DFT results

Si(100)-(2×1) with H-Si-Si-H surface dimers, reaction Si-H* + MoOCl4 → Si-MoOCl3* + HCl (ligand exchange on a hydrogen-ended surface), periodic surface cell, 1.18 nm² by RPBE//r2SCAN+rVV10 (remark: not checked against measurements; a more strongly bound state lies off this path) => adsorption energy before reaction (negative if bound) 0.29 eV